Computed values

Calculations on the (010) facet of Fe2CoNi3 (No. 65) (10.4 Å film) with PBEsol yield a magnetic moment per atom of 1.54 μ_B/atom.
With PBEsol, we obtain for CoNi3In12 (No. 38) a heat of formation of -0.08 eV per atom.
Calculations on Se substituting for Cu (Se_Cu) in 3R-LaCuO2 (1 in 8) with PBEsol yield a M_tot per cell of 1 μ_B.
Calculations on neutral interstitial Y (Y_i) in Y2Au2In (No. 127) (30-atom cell, from the pure elements) with PBEsol yield an E_f of 1.35 eV.
Calculations on a neutral missing Se atom (v_Se) (site 1 of 3) in Sc6SnSe5 (No. 12) (36-atom cell) with HSE06 yield a N(E) within ~0.4 eV of E_F of 0.425 states/eV per atom.
Calculations on ZrCuSn (No. 187) with PBEsol yield an incompressibility of 121 GPa.
Calculations on BaSn2O3 (No. 63) with SCAN yield a volume of 20.7 Å³ per atom.
With PBEsol, we obtain for a (10-10) film of Hf6AgSb2 (about 13 Å thick (on the ordered crystal's own axes), with Zr for the outermost Hf) a N(E) within ~0.2 eV of E_F of 1.010 states/eV per atom.
With r²SCAN+rVV10, we obtain for the (100) facet of ordered Si0.5Ge0.25Sn0.25 (No. 10) (6.7 Å film, hydrogen-capped) a valence band maximum below the vacuum level of 4.43 eV.
Calculations on a sheet of PdBr3 (No. 12) (2 layers) with TASK (remark: doubtful: the cells may differ in a second way, such as a distortion that only some of them made, so their differences needn't come from the stated change) yield a N(E) within ~0.2 eV of E_F of 0.840 states/eV per atom.
Calculations on the (001) facet of IrSiTe (No. 14) (14.5 Å film) with HSE06 yield a theoretical energy gap of 0.00 eV.
With AM05, we obtain for TaRhNi2 (No. 38) a N(E) within ~0.4 eV of E_F of 0.491 states/eV per atom.
Calculations on F substituting for O (F_O) (site 3 of 3) in CaLa2ZrO6 (No. 14) (1 in 24) with mBEEF yield a M_tot per cell of 1 μ_B and a maximum local spin moment of 0.436 μ_B.
Calculations on the (11-20) surface of Ag2GaAl4 (R-3m) (4.5 Å film) with r²SCAN yield an average nearest-neighbour interatomic distance of 2.703 Å, a separation of the film's two opposite outermost atomic planes of 3.047 Å and a shortest interatomic distance of 2.682 Å.
With PBEsol, we obtain for the (100) facet of YCu4Zn2 (No. 139) (9.5 Å film) a γ_surf of 1.66 J/m².
With r²SCAN, we obtain for Zn substituting for Au (Zn_Au) (site 4 of 4) in Ba2Au5As3 (No. 21) (1 in 15) a N(E) within ~0.4 eV of E_F of 0.317 states/eV per atom.
With HSE03, we obtain for the (001) facet of Ni2Al5 (No. 15) (9.9 Å film) (remark: doubtful: it includes the strain energy of another functional's geometry) a γ_surf of 1.67 J/m².
With PBEsol+SOC, we obtain for TiMnRuAl (No. 216) a N(E) within ~0.2 eV of E_F of 1.012 states/eV per atom, a maximum local spin moment of 1.986 μ_B and a max. abs. orbital moment on a single atom of 0.073 μ_B.
With r²SCAN, we obtain for Ga3Al5P5As3 (No. 8) an a-axis lattice constant of 25.70 Å, a cell length b of 3.924 Å and a c-axis lattice parameter of 6.788 Å.
With AM05, we obtain for PtAuSn4 (No. 123) a N(E) within ~0.2 eV of E_F of 0.421 states/eV per atom.
With PET-OMat-S (machine-learned potential), we obtain for Ti substituting for Sc in ScHf2Pt2 (P4/mbm) (1 in 6) a ΔE_sub of 0.47 eV.
With LDA, we obtain for Si substituting for Al (Si_Al) in ZrCu4Al (No. 216) (1 in 4) a N(E) within ~0.4 eV of E_F of 0.600 states/eV per atom.
Calculations on CsTiTeSe (Cc) with SevenNet-0 (machine-learned potential) yield a volume of 40.3 Å³ per atom.
Calculations on a neutral missing Rh atom (v_Rh) in RhCu5 (No. 65) (36-atom cell, Cu-rich) with MS1 (remark: doubtful: it includes the strain energy of another functional's geometry) yield an E_f of 1.24 eV.